{"formula": "orthorhombic Ca3 O1 Si1", "sg": "Imma, no. 74", "case": "substitutional zirconium on the calcium site (10-fold site), substitution level 1/18", "xc": "DFT (PBEsol)", "remark": "doubtful: the moment doesn't fit the electron count, so bands are partly filled on this k-mesh", "calculated electronic gap between occupied and empty levels [eV]": 0.000}
{"formula": "altaite (lead monotelluride)", "case": "substitutional platinum on the lead site, substitution level 1/16", "xc": "SCAN+rVV10", "remark": "doubtful: the moment doesn't fit the electron count, so bands are partly filled on this k-mesh", "calculated electronic gap between occupied and empty levels [eV]": 0.000}